According to r2SCAN+U, PuTi2O6 (space group C2/m) has a 6d orbital population per Pu atom (occupied states) of 1.3, a VBM-referenced center of mass of the occupied Pu 6d partial DOS of -3.93 eV, a 5f orbital population per Pu atom (occupied states) of 4.7, a VBM-referenced center of mass of the occupied Pu 5f partial DOS of -1.53 eV, a 3d orbital population per Ti atom (occupied states) of 1.9 and a VBM-referenced center of mass of the occupied Ti 3d partial DOS of -3.95 eV.
At the r2SCAN+U level, Sr2MnMoO6 (space group C2/c, #15) shows a mh at 13° to [001] of 0.76 m₀, a hole effective mass at 13° from the a* axis of 0.77 m₀ and a hole effective mass along the b axis of 1.2 m₀.
According to r2SCAN, the 119Sn Mössbauer spectrum of Sr2Rh4ZnSn3 (space group P-4m2, #115) has an average isomer shift relative to CaSnO3 or SnO2 of 1.73 mm/s.
At the r2SCAN level, ScCo (space group Pm-3m, #221) shows a real part of the dielectric function at 633 nm of 4.3 and an imaginary part of the dielectric function at 633 nm of 18.